MnFe6Co (P4/mmm), biaxial ε∥ = -1%, (001) plane / GGA-PBE / a-axis lattice constant: 5.616 Å / lattice parameter c: 2.859 Å / mass per unit volume: 8.266 g/cm^3 / mean NN distance: 2.443 Å / minimum distance from Co to its nearest neighbors: 2.455 Å / largest Co–ligand distance in the first coordination shell: 2.455 Å
Nb3ReS4Se4 (P3m1), biaxial ε∥ = +2%, (0001) plane / r2SCAN+D3(BJ) / a-axis lattice constant: 3.442 Å / lattice parameter c: 24.55 Å / mass per unit volume: 5.994 g/cm^3 / mean NN distance: 2.505 Å / minimum distance from Se to its nearest neighbors: 2.532 Å / largest Se–ligand distance in the first coordination shell: 2.617 Å